Q: What does optB88-vdW give for Cd substituting for Ga in ZrNi4Ga [F-43m] (1 in 4)?
A: The electronic density of states near the Fermi level (within about 0.4 eV) is 0.794 states/eV per atom.

Task: estimate the HSE06 hybrid DFT result for Mg5SSeTe3 [Cm].
Answer: crystal density 3.453 g/cm^3, mean nearest-neighbour (NN) spacing 2.599 Å, a 22.78 Å, cell length b 4.376 Å, c-axis length 6.167 Å and β angle of the conventional unit cell 105.7 degrees